Calculated properties

formula	symmetry	case	functional	result
Y2Al3Si2	C2/m	-1.2% biaxial strain in the (100) plane	MACE-MPA-0 (machine-learned potential)	strain energy per atom 3.155 meV per atom; mean in-plane stress σ<sub>∥</sub> (positive = tensile) -2.263 GPa
Ga5Al3P8	Amm2	-1% uniaxial strain along [001]	SOGGA	strain energy per atom 0.591 meV per atom; uniaxial stress (tension positive) -0.880 GPa
Ti<sub>4</sub>FeAu<sub>3</sub>	P4/mmm	ε<sub>biax</sub> = +0.75% in the (110) plane	SevenNet-0 (machine-learned potential)	strain energy per atom 0.690 meV per atom; mean in-plane stress σ<sub>∥</sub> (positive = tensile) 0.902 GPa
skutterudite LaRu<sub>4</sub>Sb<sub>12</sub>	-	-0.75% uniaxial deformation along [001]	PET-OMAD-S (machine-learned potential)	strain energy per atom 0.605 meV per atom; uniaxial stress (tension positive) -1.139 GPa